DFT results

| Compound | Space group | System | Functional | Remark | Result |
|---|---|---|---|---|---|
| bismuthinite (bismuth sulphide) | Pnma | - | SCAN | - | hole mass (harmonic mean over directions) 1.340 m_e |
| VF2 | P42/mnm | +0.5% biaxial strain in the (001) plane | PBE | - | mean electron mass 0.56 m_e |
| BiFe2AlO6 | R3 | - | mBJ | - | calculated band gap 1.82 eV |
| ordered PbSe0.5Te0.5 | Pm | - | PBE | doubtful | hole mass (harmonic mean over directions) 0.149 m_e |